| compound | system | theory | remark | IR intensity per cell with the field normal to the surface [km/mol] |
|---|---|---|---|---|
| H-terminated Ge(100)-(2×1) (one H per dimer atom) | band of the antisymmetric Hf-N stretch of N bonded to two C and Hf (mixed with the rock of CH3 bonded to N; 2 modes per cell) at the reacting site after the step Ge-H* + Hf(NMe2)4 → Ge-Hf(NMe2)3* + HNMe2, in-plane cell area of 1.3 nm² | PBEsol | not checked against measurements; the product may have lower forms | 0.9 |